Simulation summary

We ran mBEEF on S on the O site (SO) (site 1 of 9) in O1 Ti1 (space group Pm) (1 out of 18) and found that its N(E) within ~0.4 eV of E$_{F}$ is 0.278 states/eV per atom. We ran WC on a neutral Sr interstitial ($\mathrm{Sr_{i}}$) in Ba2 Cu1 Sr2 (space group P4/mmm) (30 atoms/cell) (remark: doubtful: the cell, or its vacuum, may be too small for this result) and found that its N(E) within ~0.4 eV of E$_{F}$ is 1.069 states/eV per atom. We ran HSE06 on Co1 Fe3 Mn1(010) surface (space group Cm) (7.9 Å thick layer) and found that its computed bandgap is 0.00 eV. When Cl1 F3 K2 Pd1 (space group Amm2) is calculated with HSE06, the computed HOMO-LUMO gap is 3.340 eV.